Computed values

* hexagonal BeO(11-20) covered by trigonal HfS2(0001): r2SCAN+rVV10 with HSE06 band edges valence offset (film less substrate) 1.52 eV, conduction offset (film less substrate) -6.23 eV
* orthorhombic PdP2O6(210) covered by rhombohedral Bi2Te2S(0001): r2SCAN+rVV10 with HSE06 band edges valence offset (film less substrate) 1.56 eV, conduction offset (film less substrate) -2.16 eV
* cubic TiPtSn(110) covered by cubic TlBr(110): r2SCAN+rVV10 with HSE06 band edges valence offset (film less substrate) -1.31 eV, conduction offset (film less substrate) -0.669 eV
* cubic ZnSe(110) covered by cubic Lu2Ti2O7(110): r2SCAN+rVV10 with HSE06 band edges valence offset (film less substrate) -2.33 eV, conduction offset (film less substrate) -0.398 eV
* tetragonal CuInS2(101) covered by trigonal BeF2(10-10): r2SCAN+rVV10 with HSE06 band edges valence offset (film less substrate) -5.91 eV, conduction offset (film less substrate) 3.97 eV
* cubic CdTe(100) covered by tetragonal HgCdTe2(001) [zincblende (100)]: r2SCAN+rVV10 with HSE06 band edges valence offset (film less substrate) 0.205 eV, conduction offset (film less substrate) -0.654 eV
* monoclinic XeF3(10-1) covered by tetragonal CuBS2(110): r2SCAN+rVV10 with HSE06 band edges valence offset (film less substrate) 2.00 eV, conduction offset (film less substrate) 0.501 eV
* tetragonal SnO2(100) covered by cubic LiBr(100), coincidence cell 2: r2SCAN+rVV10 with HSE06 band edges valence offset (film less substrate) 1.73 eV, conduction offset (film less substrate) 5.02 eV
* rhombohedral CaPtF6(01-12) covered by tetragonal CuAlS2(101): r2SCAN+rVV10 with HSE06 band edges valence offset (film less substrate) 2.82 eV, conduction offset (film less substrate) 1.30 eV
* monoclinic BiO2(11-1) covered by monoclinic ZrO2(11-1): r2SCAN+rVV10 with HSE06 band edges valence offset (film less substrate) -0.108 eV, conduction offset (film less substrate) 2.78 eV
* Cmc21 BaZnF4(010) on P42/mnm TiO2(110): r2SCAN+rVV10 with HSE06 band edges valence offset (film less substrate) -2.06 eV, conduction offset (film less substrate) 1.73 eV
* cubic NbFeSb(110) covered by cubic Ca3BiN(110): r2SCAN+rVV10 with HSE06 band edges valence offset (film less substrate) -0.124 eV, conduction offset (film less substrate) -0.672 eV